Simulation summary

In2Se3S2 (Cm) by PBEsol -> θ_D from elastic constants 205.1 K
Al5PAs4 (Imm2) by GFN1-xTB (tight binding) -> θ_D from elastic constants 345.7 K